Calculated properties

## orthorhombic MnCoPt2Ni4 [Pmm2]
TPSS results
electronic DOS in a window of about ±0.2 eV centered on the Fermi energy: 0.984 states/eV per atom
spin polarization ratio near the Fermi energy: -58.97 %
largest single-site spin moment (m_max): 3.593 μB